formula; case; theory; remark; result
surface reaction CH₂OH* → HCHO* + H* over θ-CuAl₂(101) (Al/Cu termination); -; RPBE//rev-vdW-DF2; not checked against measurements; reaction energy (each species adsorbed separately) -0.43 eV
otherwise chlorine-covered germanium (001)-(2×1) surface; "reaction GeH2(g) → GeH2* (addition to dangling bonds; the Ge atom bridges the two sites) at the two atoms of one dimer (bare Ge and bare Ge), 2.56 nm² cell"; HSE06-D3(BJ)//r²SCAN+rVV10 with a ωB97M-V cluster correction; not checked against measurements; reaction energy (from the separated reactants to the product) -2.48 eV
the reaction HCOOH* → COOH* + H* on Ru(0001) precovered with 9.8 O per nm²; 1.02 nm² cell; optB88-vdW//rev-vdW-DF2; not checked against measurements; reaction energy (each species adsorbed separately) 0.29 eV
CH₃OH* → CH₂OH* + H* on Rh(111) already carrying 11.9 × 10¹⁴ O adatoms/cm²; 1.01 nm² cell; rev-vdW-DF2; "not checked against measurements; the layer rearranges into a higher form than its reference, and a lower one may exist"; reaction energy (each species adsorbed separately) 0.80 eV
NiCl₂_ads + H_ads → NiCl_ads + HCl_ads on mixed Al/Ni-terminated NiAl(110) pre-covered with 12.8 H per nm²; 0.94 nm² cell; RPBE//rev-vdW-DF2; "this method puts whole depositions too far uphill; the layer rearranges into a higher form than its reference, and a lower one may exist"; reaction energy (each species adsorbed separately) 0.45 eV
Si(100)(2×1)-Cl, one Cl atop each dimer atom; "etch step (*Si)SiCl3 + *Si-Cl → *Si-*Si + SiCl4(g) (SiCl4 leaving, with a neighbour's Cl; once the site has reacted with 2 Cl2), 1.18 nm² cell"; HSE06-D3(BJ)//r²SCAN+rVV10; "not checked against measurements; includes the strain of a crowded layer; the atom is taken from another neighbour than the equation's"; reaction energy (to the separated products, at the best site found) -0.73 eV
*CH₃N(CH₃)CH₂CH₂ → *N(CH₃)₂ + *C₂H₄ on the Al-terminated (101̄1) facet of Ni₂Al₃; -; r²SCAN+rVV10//rev-vdW-DF2; not checked against measurements; reaction energy (each species adsorbed separately) -0.80 eV
the reaction HCOOH* → HCOO* + H* on Ir(211) precovered with 12.8 F per nm²; 1.09 nm² cell; RPBE//rev-vdW-DF2; not checked against measurements; reaction energy (each species adsorbed separately) 1.41 eV